First-principles data

| formula | space group | system | functional | remark | formation energy per atom [eV atom⁻¹] | experimental value |
|---|---|---|---|---|---|---|
| H2Na2OTe | Pm, monoclinic | - | DFT-PBEsol | - | -0.8 | - |
| L12 Pd3Sc | - | - | DFT (LDA) | - | -0.9 | - |
| LaCuO3 | Pm-3m | started as P4/mmm | DFT-PBEsol | - | -2.0 | - |
| ordered KTa0.5Nb0.5O3 | Amm2, orthorhombic | - | SevenNet-0 (machine-learned potential) | - | -2.4 | - |
| MoNi6Si6 | P6/mmm, hexagonal | - | DFT-PBE | - | -0.5 | - |
| Li2HOCl | Pnma | - | LAK | - | -1.9 | - |
| PtZrS4 | P-3m1 | - | PET-OMat-S (machine-learned potential) | doubtful: it includes the strain energy of another functional's geometry | -0.9 | - |
| AgAuLa2Sb4 | P-4m2, tetragonal | - | PET-OMat-S (machine-learned potential) | - | -0.8 | - |
| ordered In0.375Ga0.625Se0.75S0.25 | P3m1, trigonal | - | r2SCAN+D3(BJ) | - | -0.7 | - |
| Au6CSi2 | P-62m, hexagonal | - | PET-OMat-S (machine-learned potential) | - | 0.5 | - |
| AlMn2W | Fm-3m, cubic | - | PET-OMat-S (machine-learned potential) | - | -0.2 | - |
| Y6ScAlN8 | R-3m | - | PET-OMAD-S (machine-learned potential) | - | -1.8 | - |
| cubic lanthanum aluminum oxide | - | - | DFT-PBE | - | -3.3 | La2Al2O6 (R-3c): formation enthalpy -3588 kJ/mol (298 K) |
| β-Mg2P2O7 | C2/m | - | SevenNet-0 (machine-learned potential) | - | -2.6 | - |
| B7CCrFe | Pm, monoclinic | - | DFT-PBE | doubtful: it includes the strain energy of another functional's geometry | -0.1 | - |
| Mo2Se8TiW | Pmm2, orthorhombic | - | optB88-vdW | - | -0.7 | - |
| AlPb6SnZr10 | P-31m, trigonal | - | DFT-PBEsol | - | -0.5 | - |
| Si4VW | I4_1/amd, tetragonal | - | DFT-r2SCAN | - | -0.4 | - |
| Ca2ScNbO6 | Pmm2 | - | DFT-PBE | doubtful: it includes the strain energy of another functional's geometry | -3.0 | - |
| TaNbS8 | P422 | - | MS2 | doubtful: it includes the strain energy of another functional's geometry | -0.6 | - |
| HfTiSi3Ge | Cm | - | PET-OMat-S (machine-learned potential) | - | -0.5 | - |
| HfN6Ti2Zr3 | P-3m1, trigonal | - | DFT-PBE | doubtful: it includes the strain energy of another functional's geometry | -1.7 | - |
| NiCuSn2 | Pmma | - | SevenNet-l3i5 (machine-learned potential) | - | -0.1 | - |
| Ho4NiGa12 | Im-3m | - | DFT-PBE | - | -0.6 | - |